First-principles data

Within HSEsol, Ga2SeS2 [Cc] is found to have a computed least direct gap of 2.73 eV, a density of 4.20 g/cm³ and an energy above competing phases of 8 meV/atom. SrCu2O3 [Cmmm] was studied in r2SCAN meta-GGA, where its density equals 5.51 g/cm³, its energy above competing phases equals 5 meV/atom and its cohesive energy equals 4.56 eV/atom.